Computed values

Al4PAsSb2 (Cm), +1.5% uniaxial strain along [001]; r2SCAN; volume 25.5 Å³ per atom
monoclinic S (C2/m), under an applied pressure of 6 GPa; rev-vdW-DF2; density 2.863 g/cm³; mean distance to the nearest neighbour 1.891 Å; mean distance from the S site to its first shell of neighbours 1.891 Å [experiment: S (Fddd) at ambient pressure: density = 2 g/cm³ (293 K)]
rhombohedral Nb2PtCo3 (R-3m), -1% uniaxial deformation along [1-100]; PBEsol; volume 13.2 Å³ per atom
monoclinic BaMg2Si2O7 (C2/c), -2% uniaxial deformation along [100]; r²SCAN+D3(BJ)-ATM+SOC (remark: doubtful); hole mass (harmonic mean over directions) 5.972 m_e
Pu2O2S (P-3m1), +0.8% uniaxial strain along [0001]; HSE12s; net magnetic moment 2.00 μB per atom
orthorhombic SrPdFeAs2 (F222), uniaxial strain ∥ [001]: +2.4%, transverse dimensions constant; PET-OMat-S (machine-learned potential); energy relative to the unstrained cell 1.603 meV/atom; uniaxial stress, positive in tension 1.013 GPa
rhombohedral In2Al5P3As4 (R3m), under an applied pressure of 1 GPa; EV93; mean electron effective mass 0.38 electron masses
tetragonal MgSnSe2 (P4/mmm); LDA; density of states within about 0.2 eV of the Fermi level 0.100 states/eV per atom
trigonal ordered Ba0.5Ca0.5RuO3 (P3m1); r2SCAN; density 5.595 g/cm³; mean distance to the nearest neighbour 2.090 Å; lattice constant a 5.655 Å; lattice constant c 5.097 Å; mean distance from the Ca site to its 3 nearest neighbours 2.330 Å
rhombohedral Sn2Te3 (R-3m), under biaxial strain of +3% in the (0001) plane; HSE06; density of states within about 0.2 eV of the Fermi level 0.310 states/eV per atom
trigonal KFeO6I (P312), under an applied pressure of 5 GPa; SCAN+rVV10; net magnetic moment 0.22 μB per atom
CsTlPdSe2 (Imm2); LDA; computed smallest direct gap 0.592 eV